{"compound": "GaAlO₃", "space_group": "Pna2₁", "method": "r2SCAN", "electron effective mass mn* (density of states) [m_0]": 0.35, "electron effective density of states (Nc) at room temperature [cm^-3]": 5.2e+18, "energy separation to the next conduction band [eV]": 1.72, "hole effective mass [m_0]": 9.1, "m*_DOS,h [m_0]": 18, "effective density of states for holes at room temperature [cm^-3]": 1.8e+21}
{"compound": "NaYbMnO₃", "space_group": "Cmcm", "method": "HSE06", "calculated direct gap Eg^dir [eV]": 2.76}